Q: What does CHGNet 0.3.0 (machine-learned potential) give for Gadox (gadolinium oxysulphide) (+2.25% (11-20) biaxial strain)?
A: The energy relative to the unstrained cell is 6.976 meV/atom and the mean in-plane stress, positive in tension is 2.757 GPa.

Q: What does r2SCAN give for L10 AuCu (P4/mmm) (-3% biaxial strain in the (100) plane) (remark: doubtful)?
A: The energy relative to the unstrained cell is 7.007 meV/atom.

Q: What does rigid-ion Morse (force field) give for Ca2MnO3 (Immm, orthorhombic) (+1.2% uniaxial deformation along [010])?
A: The energy relative to the unstrained cell is 1.303 meV/atom and the uniaxial stress, positive in tension is 2.663 GPa.

Q: What does GFN1-xTB (tight binding) give for delta′-Ti2N (I41/amd) (+2.25% biaxial strain in the (110) plane)?
A: The energy relative to the unstrained cell is 10.45 meV/atom and the mean in-plane stress, positive in tension is 5.720 GPa.

Task: estimate the PET-MAD-S 1.6+D3(BJ) (machine-learned potential) result for In2Te3 (Cmc21) (+1% biaxial strain in the (001) plane, other dimensions held).
Answer: energy relative to the unstrained cell 1.252 meV/atom and mean in-plane stress, positive in tension 0.570 GPa

Q: What does PBEsol give for Ga3La2Ni4Zn (P-4m2, tetragonal) (+2.4% strain along [110], no Poisson relaxation) (remark: doubtful)?
A: The energy relative to the unstrained cell is 2.961 meV/atom.

Q: What does MACE-MPA-0 (machine-learned potential) give for Nb2RhTa3 (P4/mmm, tetragonal) (-1.5% (001) biaxial strain)?
A: The energy relative to the unstrained cell is 9.120 meV/atom and the mean in-plane stress, positive in tension is -5.565 GPa.

Task: estimate the PBEsol result for AlN3Ti4 (P63/mmc, hexagonal) (-1.2% (0001) biaxial strain).
Answer: energy relative to the unstrained cell 4.542 meV/atom and mean in-plane stress, positive in tension -5.802 GPa

Q: What does r²SCAN+D3(BJ) give for CF2Sc2 (R-3m, rhombohedral) (applied [11-20]–[0001] shear of +0.75%)?
A: The energy relative to the unstrained cell is 0.025 meV/atom and the shear stress is 0.115 GPa.

Task: estimate the PBEsol result for O4PdTc (P21/c, monoclinic) ((001)-plane biaxial strain: +3%, cell clamped out of plane) (remark: doubtful: two programs disagree under PBEsol).
Answer: energy relative to the unstrained cell 20.34 meV/atom

Q: What does r2SCAN give for C2N4Si (Pn-3m, cubic) (+1% (001) biaxial strain)?
A: The energy relative to the unstrained cell is -0.195 meV/atom and the mean in-plane stress, positive in tension is -0.093 GPa.

Task: estimate the PET-OMat-S (machine-learned potential) result for Cu2GeSTe2 (Imm2, orthorhombic) (applied [100]–[010] shear of +1.5%).
Answer: energy relative to the unstrained cell 0.328 meV/atom and shear stress 0.251 GPa

Q: What does MACE-MPA-0 (machine-learned potential) give for Ba2AuN (Cmcm) (+2% biaxial strain in the (001) plane)?
A: The energy relative to the unstrained cell is 4.580 meV/atom and the mean in-plane stress, positive in tension is 1.238 GPa.

Q: What does PBEsol give for Pb5S5SeSn (Pm, monoclinic) (+1% uniaxial deformation along [100])?
A: The energy relative to the unstrained cell is 0.422 meV/atom and the uniaxial stress, positive in tension is 0.576 GPa.

Q: What does PET-OMAD-S (machine-learned potential) give for InIrRh6 (P4/mmm, tetragonal) (+3% strain along [001], no Poisson relaxation)?
A: The energy relative to the unstrained cell is 13.40 meV/atom and the uniaxial stress, positive in tension is 9.851 GPa.

Q: What does PET-OMAD-S (machine-learned potential) give for Mg2Ag3Cd3 (P-6m2) (-0.8% uniaxial strain along [1-100])?
A: The energy relative to the unstrained cell is 0.327 meV/atom and the uniaxial stress, positive in tension is -0.716 GPa.

Task: estimate the rev-vdW-DF2 result for AsP3 (R3m, rhombohedral) ((0001)-plane biaxial strain: -2.25%, cell clamped out of plane) (remark: doubtful).
Answer: energy relative to the unstrained cell 11.53 meV/atom

Task: estimate the PET-MAD-S 1.6 (machine-learned potential) result for La3Cu (Pnma) (+1.5% biaxial strain in the (001) plane, other dimensions held).
Answer: energy relative to the unstrained cell 2.397 meV/atom and mean in-plane stress, positive in tension 0.861 GPa

Q: What does PET-OMAD-S+D3(BJ) (machine-learned potential) give for Hg5MgSeTe5 (P3m1, trigonal) (-0.75% uniaxial deformation along [1-100])?
A: The energy relative to the unstrained cell is 0.156 meV/atom and the uniaxial stress, positive in tension is -0.211 GPa.

Task: estimate the PET-OMat-S (machine-learned potential) result for IrO4Ru (Cmmm, orthorhombic) (+3% strain along [010], no Poisson relaxation).
Answer: energy relative to the unstrained cell 12.96 meV/atom and uniaxial stress, positive in tension 12.24 GPa

Task: estimate the PBEsol result for Fe2MnNi7Pd2 (Pmm2, orthorhombic) (-3% (001) biaxial strain) (remark: doubtful).
Answer: energy relative to the unstrained cell 19.09 meV/atom

Q: What does SevenNet-l3i5 (machine-learned potential) give for CoGeLa (P4/nmm, tetragonal) (-1.5% (001) biaxial strain)?
A: The energy relative to the unstrained cell is 2.782 meV/atom and the mean in-plane stress, positive in tension is -1.416 GPa.

Task: estimate the PET-OMAD-S (machine-learned potential) result for Ta5W3 (P4/mmm, tetragonal) (-0.8% uniaxial deformation along [001]).
Answer: energy relative to the unstrained cell 0.530 meV/atom and uniaxial stress, positive in tension -1.238 GPa

Q: What does PET-OMat-S (machine-learned potential) give for WMoIrCu (Pmm2) (-1% uniaxial strain along [010])?
A: The energy relative to the unstrained cell is 1.528 meV/atom and the uniaxial stress, positive in tension is -3.487 GPa.